Calculated properties

* trigonal ordered Ba0.5Sr0.5V2N4 (P-31m, No. 162): r2SCAN meta-GGA Ba c-axis RMS displacement at 298 K 0.083 Å, root mean square atomic displacement (Ba, ⊥ c, 298 K) 0.090 Å, Sr c-axis RMS displacement at 298 K 0.078 Å, root mean square atomic displacement (Sr, ⊥ c, 298 K) 0.098 Å, V c-axis RMS displacement at 298 K 0.068 Å, root mean square atomic displacement (V, ⊥ c, 298 K) 0.064 Å
* AgCd2AlO4 (I-42m): r2SCAN meta-GGA Ag c-axis RMS displacement at 298 K 0.272 Å, root mean square atomic displacement (Ag, ⊥ c, 298 K) 0.138 Å, Cd c-axis RMS displacement at 298 K 0.133 Å, root mean square atomic displacement (Cd, ⊥ c, 298 K) 0.109 Å, Al c-axis RMS displacement at 298 K 0.100 Å, root mean square atomic displacement (Al, ⊥ c, 298 K) 0.092 Å
* Mn2CrSe3S (Cm): r2SCAN meta-GGA rms vibrational amplitude of Mn in the a direction at 298 K 0.100 Å, Mn rms displacement from equilibrium along b, ⟨u_b²⟩^(1/2), at 298 K 0.110 Å, Mn c-axis RMS displacement at 298 K 0.104 Å, rms vibrational amplitude of Cr in the a direction at 298 K 0.089 Å, Cr rms displacement from equilibrium along b, ⟨u_b²⟩^(1/2), at 298 K 0.088 Å, Cr c-axis RMS displacement at 298 K 0.084 Å
* Sr2ZnRhO6 (P21/c): r2SCAN meta-GGA rms vibrational amplitude of Rh in the a direction at 298 K 0.060 Å, Rh rms displacement from equilibrium along b, ⟨u_b²⟩^(1/2), at 298 K 0.061 Å, Rh c-axis RMS displacement at 298 K 0.060 Å, rms vibrational amplitude of O in the a direction at 298 K 0.094 Å, O rms displacement from equilibrium along b, ⟨u_b²⟩^(1/2), at 298 K 0.100 Å, O c-axis RMS displacement at 298 K 0.095 Å
* orthorhombic F3OSb (P212121, No. 19): r2SCAN meta-GGA rms vibrational amplitude of Sb in the a direction at 298 K 0.077 Å, Sb rms displacement from equilibrium along b, ⟨u_b²⟩^(1/2), at 298 K 0.082 Å, Sb c-axis RMS displacement at 298 K 0.076 Å, rms vibrational amplitude of O in the a direction at 298 K 0.091 Å, O rms displacement from equilibrium along b, ⟨u_b²⟩^(1/2), at 298 K 0.113 Å, O c-axis RMS displacement at 298 K 0.108 Å
* orthorhombic GaInS5Sr2 (Cmc21, No. 36): r2SCAN meta-GGA rms vibrational amplitude of Sr in the a direction at 298 K 0.088 Å, Sr rms displacement from equilibrium along b, ⟨u_b²⟩^(1/2), at 298 K 0.121 Å, Sr c-axis RMS displacement at 298 K 0.117 Å, rms vibrational amplitude of In in the a direction at 298 K 0.087 Å, In rms displacement from equilibrium along b, ⟨u_b²⟩^(1/2), at 298 K 0.125 Å, In c-axis RMS displacement at 298 K 0.106 Å
* rhombohedral Ag6AsS6Sb (R3, No. 146): r2SCAN meta-GGA S c-axis RMS displacement at 298 K 0.176 Å, root mean square atomic displacement (S, ⊥ c, 298 K) 0.141 Å
* monoclinic BeHgTe2 (Cm, No. 8): r2SCAN+rVV10 rms vibrational amplitude of Hg in the a direction at 298 K 0.163 Å, Hg rms displacement from equilibrium along b, ⟨u_b²⟩^(1/2), at 298 K 0.171 Å, Hg c-axis RMS displacement at 298 K 0.143 Å, rms vibrational amplitude of Be in the a direction at 298 K 0.115 Å, Be rms displacement from equilibrium along b, ⟨u_b²⟩^(1/2), at 298 K 0.123 Å, Be c-axis RMS displacement at 298 K 0.121 Å